Simulation summary

## pristine RuAl(110), Cl atom (in ClIn; bonded to In, and to Ru of the surface) of reacted InCl3 (split into ClIn (on Ru) and 2 × Cl (on Al and Ru)), 1.00 nm⁻² coverage
r2SCAN on r2SCAN+rVV10 geometries results
remark: other products may be lower
Cl Bader charge (ground state): -0.57 e
q<sub>Bader</sub>(Cl) with the core hole (hole charge included): -0.03 e
ΔN<sub>Bader</sub> of the adsorbate (core-hole state minus ground state, overestimates charge transfer): 0.65

## bare W(110) surface, Cl atom (in Cl3W; bonded to W, and to W of the surface) of reacted WCl5 (split into Cl3W (on W) and 2 × Cl (on W)), 0.88 nm⁻² coverage
r2SCAN on r2SCAN+rVV10 geometries results
remark: other products may be lower
Cl Bader charge (ground state): -0.56 e
q<sub>Bader</sub>(Cl) with the core hole (hole charge included): -0.05 e
ΔN<sub>Bader</sub> of the adsorbate (core-hole state minus ground state, overestimates charge transfer): 0.73